* Pt(111)/w-AlN(0001)/Pt(111) capacitor in short circuit, 8 cation planes thick, fcc Pt strained to fit the film, abrupt single-domain model, with 1 N added for each outermost cation at its top interface, polarized toward the top interface: RPBE on r2SCAN+rVV10 geometries (remark: the same calculation in HSE06 missed its lab check; an electrode reconstructed) electron SBH at the interface on the tail side of the polarization vector 2.99 eV, φBn at the interface where P points from the film into the electrode 1.91 eV, hole Schottky barrier height with polarization pointing away from the interface 1.31 eV, hole barrier Φh at the interface with positive bound polarization charge 2.40 eV
* a shorted capacitor of polar (Pca21) Hf0.5Zr0.5O2 (111) between Ir(111) electrodes, 6 cation planes thick, ordered alloy, fcc Ir strained to fit the film, abrupt single-domain model, polarization counted from cubic fluorite, with 1 O removed for each outermost cation at its top interface, polarized toward the top interface: PBEsol on r2SCAN+rVV10 geometries (remark: the same calculation in HSE06 missed its lab check) electron SBH at the interface on the tail side of the polarization vector 1.71 eV, φBn at the interface where P points from the film into the electrode 1.14 eV, hole Schottky barrier height with polarization pointing away from the interface 2.27 eV, hole barrier Φh at the interface with positive bound polarization charge 2.84 eV
* Pca21 Hf0.5Zr0.5O2(001) capacitor with NiO2-terminated LaNiO3(001) electrodes under short-circuit boundary conditions, 8 cation planes thick, ordered alloy, cubic perovskite LaNiO3 strained to fit the film, abrupt single-domain model, polarization counted from cubic fluorite: r2SCAN+rVV10 (remark: the same calculation in HSE06 missed its lab check; the electrode is strained by up to 6.2%; an electrode reconstructed; a band edge is near the Fermi level in r2SCAN+rVV10, so carriers may spill into the film) electron SBH at the interface on the tail side of the polarization vector 4.52 eV, φBn at the interface where P points from the film into the electrode 4.34 eV, hole Schottky barrier height with polarization pointing away from the interface 0.09 eV, hole barrier Φh at the interface with positive bound polarization charge 0.27 eV
* (111)-oriented polar orthorhombic ZrO2 (space group Pca2_1) between short-circuited (0001)-oriented ruthenium electrodes, 6 cation planes thick, hcp Ru strained to fit the film, abrupt single-domain model, polarization counted from cubic fluorite, with 1 O removed for each outermost cation at its top interface, polarized toward the top interface: PBEsol on r2SCAN+rVV10 geometries (remark: the same calculation in HSE06 missed its lab check) electron SBH at the interface on the tail side of the polarization vector 1.28 eV, φBn at the interface where P points from the film into the electrode 1.01 eV, hole Schottky barrier height with polarization pointing away from the interface 2.52 eV, hole barrier Φh at the interface with positive bound polarization charge 2.79 eV
* (001)-oriented polar orthorhombic ZrO2 (space group Pca2_1) between short-circuited (110)-oriented tungsten electrodes, 8 cation planes thick, bcc W strained to fit the film, abrupt single-domain model, polarization counted from cubic fluorite, with 1/2 F added for each outermost cation at its top interface, polarized toward the top interface: PBEsol on r2SCAN+rVV10 geometries (remark: the same calculation in HSE06 missed its lab check) electron SBH at the interface on the tail side of the polarization vector 1.32 eV, φBn at the interface where P points from the film into the electrode 1.48 eV, hole Schottky barrier height with polarization pointing away from the interface 2.52 eV, hole barrier Φh at the interface with positive bound polarization charge 2.36 eV
* short-circuited metal-insulator-metal stack of hexagonal wurtzite GaN(0001) with LaO-terminated LaNiO3(001) on both sides, 8 cation monolayers thick, cubic perovskite LaNiO3 strained to fit the film, single domain: PBEsol with a finer k-mesh on r2SCAN+rVV10 geometries (remark: the same calculation in HSE06 missed its lab check; an electrode reconstructed; an interface reacted; in GaN, electron barriers came out too high and hole barriers too low) electron SBH at the interface on the tail side of the polarization vector 1.23 eV, φBn at the interface where P points from the film into the electrode 0.34 eV, hole Schottky barrier height with polarization pointing away from the interface 0.69 eV, hole barrier Φh at the interface with positive bound polarization charge 1.59 eV
* (001)-oriented polar orthorhombic ZrO2 (space group Pca2_1) between short-circuited nitrogen-terminated VN(111) electrodes, tFE = 8 cation layers, B1-VN strained to the FE lattice, abrupt monodomain model, P vs. cubic fluorite: RPBE on r2SCAN+rVV10 geometries (remark: the same calculation in HSE06 missed its lab check; the electrode is strained by up to 5.0%; an electrode reconstructed) φBn at the interface where P points from the film into the electrode 2.54 eV, hole barrier Φh at the interface with positive bound polarization charge 1.45 eV
* a shorted capacitor of wurtzite Al0.67Sc0.33N (0001) between W(110) electrodes, 8 cation planes thick, ordered alloy with zigzag chains of the rarer cation, bcc W strained to fit the film, abrupt single-domain model, with 1 N added for each outermost cation at its top interface, polarized toward the top interface: PBEsol with a finer k-mesh on r2SCAN+rVV10 geometries (remark: the same calculation in HSE06 missed its lab check) electron SBH at the interface on the tail side of the polarization vector 0.79 eV, φBn at the interface where P points from the film into the electrode 1.62 eV, hole Schottky barrier height with polarization pointing away from the interface 2.11 eV, hole barrier Φh at the interface with positive bound polarization charge 1.28 eV
* a shorted capacitor of polar (Pca21) HfO2 (111) between Ru(0001) electrodes, 6 cation planes thick, hcp Ru strained to fit the film, abrupt single-domain model, polarization counted from cubic fluorite, with 1/2 O removed and 1/2 N added for each outermost cation at its top interface, polarized toward the top interface: HSE06 band edges on the r2SCAN+rVV10 line-up (remark: this method missed its lab check) electron SBH at the interface on the tail side of the polarization vector 2.46 eV, φBn at the interface where P points from the film into the electrode 2.34 eV, hole Schottky barrier height with polarization pointing away from the interface 3.65 eV, hole barrier Φh at the interface with positive bound polarization charge 3.77 eV
* a shorted capacitor of tetragonal (P4mm) PbTiO3 (001) on SrO-ended SrRuO3(001) and under Au(001), 17 cation planes thick, ending in TiO2, cubic perovskite SrRuO3 and fcc Au strained to fit the film, abrupt single-domain model, polarized away from the top interface, reached by spontaneous reversal from the opposite polarity: HSE06 band edges on the r2SCAN+rVV10 line-up (remark: this method missed its lab check; the top electrode is strained by up to 5.7%; sensitive to the k-mesh; carriers spilled into the film in r2SCAN+rVV10, so barriers and fields reflect a pinned band edge, not the interface) electron SBH at the interface on the tail side of the polarization vector 1.41 eV, φBn at the interface where P points from the film into the electrode 0.18 eV, hole Schottky barrier height with polarization pointing away from the interface 1.45 eV, hole barrier Φh at the interface with positive bound polarization charge 2.68 eV
* (001)-oriented polar orthorhombic Hf0.5Zr0.5O2 (space group Pca2_1) between short-circuited nitrogen-terminated TiN(111) electrodes, 8 cation planes thick, ordered alloy, rock-salt TiN strained to fit the film, abrupt single-domain model, polarization counted from cubic fluorite, with 1 O added for each outermost cation at its top interface, polarized toward the top interface: PBEsol on r2SCAN+rVV10 geometries (remark: the same calculation in HSE06 missed its lab check; an electrode reconstructed) electron SBH at the interface on the tail side of the polarization vector 1.85 eV, φBn at the interface where P points from the film into the electrode 2.01 eV, hole Schottky barrier height with polarization pointing away from the interface 2.18 eV, hole barrier Φh at the interface with positive bound polarization charge 2.03 eV
* a shorted capacitor of polar (Pca21) ZrO2 (001) between Pd(111) electrodes, 8 cation planes thick, fcc Pd strained to fit the film, abrupt single-domain model, polarization counted from cubic fluorite: PBEsol in Quantum ESPRESSO on r2SCAN+rVV10 geometries (remark: the same calculation in HSE06 missed its lab check; the electrode is strained by up to 5.9%) electron SBH at the interface on the tail side of the polarization vector 1.88 eV, φBn at the interface where P points from the film into the electrode 2.53 eV, hole Schottky barrier height with polarization pointing away from the interface 1.96 eV, hole barrier Φh at the interface with positive bound polarization charge 1.31 eV
* wurtzite Zn0.67Mg0.33O(0001) sandwiched between short-circuited B-terminated ZrB2(0001) electrodes, monodomain layer 8 cation planes thick, lower-fraction cation ordered into zigzag chains, abrupt junctions, ZrB2 (AlB2 prototype) strained to be commensurate with the layer: LDA on r2SCAN+rVV10 geometries (remark: the same calculation in HSE06 missed its lab check; carriers spilled into the film in r2SCAN+rVV10, so barriers and fields reflect a pinned band edge, not the interface) electron SBH at the interface on the tail side of the polarization vector -1.14 eV, φBn at the interface where P points from the film into the electrode 0.78 eV, hole Schottky barrier height with polarization pointing away from the interface 2.77 eV, hole barrier Φh at the interface with positive bound polarization charge 0.85 eV
* a shorted capacitor of wurtzite Al0.67Sc0.33N (0001) between Mo(110) electrodes, 8 cation planes thick, ordered alloy with zigzag chains of the rarer cation, bcc Mo strained to fit the film, abrupt single-domain model, with Nb in place of the metal of the electrode's first plane at its top interface, polarized toward the top interface: PBEsol with a finer k-mesh on r2SCAN+rVV10 geometries (remark: the same calculation in HSE06 missed its lab check) electron SBH at the interface on the tail side of the polarization vector 0.81 eV, φBn at the interface where P points from the film into the electrode 1.12 eV, hole Schottky barrier height with polarization pointing away from the interface 2.04 eV, hole barrier Φh at the interface with positive bound polarization charge 1.74 eV
* (001)-oriented polar orthorhombic Hf0.5Zr0.5O2 (space group Pca2_1) between short-circuited (110)-oriented tungsten electrodes, 8 cation planes thick, ordered alloy, bcc W strained to fit the film, abrupt single-domain model, polarization counted from cubic fluorite, with Mg in place of all the outermost cations and 1 O removed for each outermost cation at its top interface, polarized away from the top interface: RPBE on r2SCAN+rVV10 geometries (remark: the same calculation in HSE06 missed its lab check; the film became distorted at an interface) electron SBH at the interface on the tail side of the polarization vector 2.48 eV, φBn at the interface where P points from the film into the electrode 1.73 eV, hole Schottky barrier height with polarization pointing away from the interface 1.70 eV, hole barrier Φh at the interface with positive bound polarization charge 2.45 eV
* short-circuited ZrN(001)/Hf0.5Zr0.5O2(001)/ZrN(001) heterostructure with Hf0.5Zr0.5O2 in the polar orthorhombic phase (Pca2_1), 8 cation layers, ordered alloy, rock-salt ZrN strained to match the film, abrupt interfaces, single domain, polarization referenced to cubic fluorite: PBEsol on r2SCAN+rVV10 geometries (remark: the same calculation in HSE06 missed its lab check) electron SBH at the interface on the tail side of the polarization vector 1.06 eV, φBn at the interface where P points from the film into the electrode 1.01 eV, hole Schottky barrier height with polarization pointing away from the interface 2.99 eV, hole barrier Φh at the interface with positive bound polarization charge 3.03 eV